Formula, Space group, Method, Cell volume per atom [Å3/atom]
Ga2Al2Sb3As, Amm2, PET-OMat-S (machine-learned potential), 28.4